Q: What does MACE-MPA-0 (machine-learned potential) give for Ni$_2$YbSi$_2$ (I4/mmm, tetragonal)?
A: The frequency of the lowest Γ-point optical mode (negative values denote imaginary frequencies) is 128.4 cm⁻¹.

Q: What does GGA-PBEsol give for Ba$_2$GeSe$_4$ (Ama2, orthorhombic)?
A: The frequency of the lowest Γ-point optical mode (negative values denote imaginary frequencies) is 29.74 cm⁻¹, the average high-frequency dielectric constant is 6.286 and the orientationally averaged refractive index in the long-wavelength limit is 2.507.